Simulation summary

## amorphous In-Ga-Zn-O (In:Ga:Zn = 2:1:3), O atom (neighbours Ga at 1.85 Å (which has 4 O), Zn at 2.06 Å (4 O), Zn at 2.13 Å (4 O), In at 2.17 Å (6 O); 2.68 Å from the defect) at an O vacancy with one H 2.2 Å away (charge -1; as H on metal; the missing O was bonded to 1 Ga and 2 Zn; the metals nearest to the vacant site are In at 1.6 Å, In at 1.8 Å, Ga at 2.5 Å, Zn at 2.6 Å and Zn at 3.2 Å)
LAK on r2SCAN geometries results
remark: such values missed their lab check; a learned potential made the glass; the structure isn't a minimum in HSE06; metals trap two of the electrons, and in HSE06 such forms are almost never as stable as charge +1; includes a lasting rearrangement of the glass
¹⁷O quadrupolar coupling constant C_Q: 2.46 MHz
quadrupolar asymmetry parameter η_Q: 0.81

## freestanding (010)-oriented ZrO2 thin film 6 cation layers thick, cut from the ferroelectric orthorhombic Pca2_1 phase, polarization along the c axis, 2×1 cell, bare, 1 Zr replaced by Si per 54 Å² cell, dopants in the second cation layer
r2SCAN+rVV10 results
remark: not checked against measurements
mean effective coordination number (ECoN) of Si: 5.9
mean Si bond distance: 1.818 Å
⟨q_Bader⟩ of Si: 3.23 e
average change in host bond vectors far from the dopant sites: 0.03 Å